crystal & system & theory & remark & shortest intracluster Mg–Mg distance [angstrom] & nearest-neighbor distance to a surface H atom [angstrom] & Q_Bader of the cluster [e] & cluster net spin magnetic moment from Hirshfeld analysis [Bohr magnetons] & cluster–substrate binding energy excluding the relaxation of the detached cluster (positive = bound) [eV] \\
\hline
6-atom Mg cluster on CH₃-covered Si(111) with full coverage of one CH₃ on each top-layer Si atom & energetically preferred 3D or upright adsorption geometry & r2SCAN+rVV10 & the heaped form may be barely stable, or a saddle & 2.90 & 2.96 & 0.15 & 0.0 & 0.51 \\